First-principles data

crystal  space group  case  theory  remark  result
GaAlNP  Pm  -  r2SCAN+D3(BJ)  -  electronic density of states near the Fermi level (within about 0.4 eV) 0.048 states/eV per atom
Pd8In2Se  P4/mmm, #123  -  DFT (LDA)  -  electronic density of states near the Fermi level (within about 0.4 eV) 0.357 states/eV per atom
Hf2Si2PI  P4mm  neutral I vacancy, 24-atom cell  DFT-PBE  -  electronic density of states near the Fermi level (within about 0.4 eV) 0.364 states/eV per atom
TaGeSi  P3_212, #153  vanadium substitutional on Ta, sublattice concentration 1/9  LAK  -  electronic density of states near the Fermi level (within about 0.4 eV) 0.308 states/eV per atom
AgCuAs2S2  Pmn2_1, #31  neutral V_Ag center, 24-atom host supercell  DFT-PBEsol  doubtful  electronic density of states near the Fermi level (within about 0.4 eV) 0.177 states/eV per atom
Hf4N3  R3m, #160  B_N center (site 1 of 3), B doping level: 16.7%  DFT-PBE  doubtful: the average over energy may be far from the value at the Fermi level itself, and can even change the other way  electronic density of states near the Fermi level (within about 0.4 eV) 0.515 states/eV per atom
Pt6SiGe2  P-6  -  BLYP  -  electronic density of states near the Fermi level (within about 0.4 eV) 0.217 states/eV per atom
SnSi2Ge3  P3m1, #156  Fe_Sn center, sublattice concentration 1/4  DFT (LDA)  -  electronic density of states near the Fermi level (within about 0.4 eV) 0.269 states/eV per atom; DOS spin polarization near EF -15.91 %; total spin moment ms of the cell 1.84 μB; largest local magnetic moment (spin contribution) 1.547 μB
Ca4InBi  P4mm  -  rSCAN  doubtful  electronic density of states near the Fermi level (within about 0.4 eV) 0.636 states/eV per atom
Sn2CGe  P-4m2, #115  Sb_Ge center, sublattice concentration 1/8  PBE+D3  -  electronic density of states near the Fermi level (within about 0.4 eV) 0.198 states/eV per atom
Ta5NbN6  Pm, #6  neutral Nb_Ta center (site 4 of 5), 24-atom host supercell  DFT (r2SCAN)  -  electronic density of states near the Fermi level (within about 0.4 eV) 0.104 states/eV per atom
Sn3ZnO4  Pm-3m, #221  -  DFT-PBE  -  electronic density of states near the Fermi level (within about 0.4 eV) 0.215 states/eV per atom
SrAlSi  P-6m2  -  DFT-PBEsol  -  electronic density of states near the Fermi level (within about 0.4 eV) 0.397 states/eV per atom
diamond-cubic Ge  Fd-3m  -  GFN1-xTB (tight binding)  -  electronic density of states near the Fermi level (within about 0.4 eV) 0.061 states/eV per atom
NiCuAl2  P4/mmm, #123  Pt_Ni center, Pt doping level: 12.5%  DFT-PBE  -  electronic density of states near the Fermi level (within about 0.4 eV) 0.247 states/eV per atom
HfZrCN  P3m1, #156  neutral V_Hf center, 36-atom host supercell  DFT (r2SCAN)  -  electronic density of states near the Fermi level (within about 0.4 eV) 0.277 states/eV per atom
Ta2Ga3  P4/m, #83  In_Ga center (next to 4 Ga and 8 Ta), sublattice concentration 1/18  DFT (LDA)  -  electronic density of states near the Fermi level (within about 0.4 eV) 0.468 states/eV per atom
Ca2InN  P2_1/m, #11  -  DFT (r2SCAN)  -  electronic density of states near the Fermi level (within about 0.4 eV) 0.241 states/eV per atom
MoReS4  -  neutral V_S center (next to 2 Mo and 1 Re) in a sheet, 36-atom host supercell  DFT-PBEsol  -  electronic density of states near the Fermi level (within about 0.4 eV) 0.326 states/eV per atom
Cs2NO8I  I-4m2, #119  -  DFT-PBE  doubtful: the average over energy may be far from the value at the Fermi level itself, and can even change the other way  electronic density of states near the Fermi level (within about 0.4 eV) 0.640 states/eV per atom
Fe2CoMn2  I4mm  neutral Mn vacancy (next to 4 Co and 4 Fe), 25-atom cell  DFT-PBEsol  -  electronic density of states near the Fermi level (within about 0.4 eV) 1.231 states/eV per atom; DOS spin polarization near EF 37.09 %; total spin moment ms of the cell 41.91 μB; largest local magnetic moment (spin contribution) 2.396 μB
γ′-TiCo3  -  -  DFT-PBEsol  -  electronic density of states near the Fermi level (within about 0.4 eV) 1.197 states/eV per atom; DOS spin polarization near EF -44.86 %; largest local magnetic moment (spin contribution) 0.913 μB
MgNi4S8  R-3m, #166  neutral V_Ni center (site 2 of 2), 26-atom host supercell  DFT (r2SCAN)  -  electronic density of states near the Fermi level (within about 0.4 eV) 0.477 states/eV per atom
Hf2CN  R-3m, #166  biaxial ε∥ = -0.5% in (0001) ∥ {111}_cubic  DFT-PBE  -  electronic density of states near the Fermi level (within about 0.4 eV) 0.236 states/eV per atom